Within SevenNet-0 (machine-learned potential), CaTi2Pb2 (P4/nmm) is found to have a formation energy per atom of 0.12 eV atom⁻¹.
Within DFT (r2SCAN), Sn6Pb2SSe5Te2 (Pm) is found to have a formation energy per atom of -0.45 eV atom⁻¹.